Simulation summary

tetragonal AgInSe$_{2}$
functional: r2SCAN meta-GGA
calculated band gap: 0.39 eV
observed: band gap = 1.2 eV

CsLiCl2 (P4/nmm)
functional: r2SCAN0
calculated band gap: 7.58 eV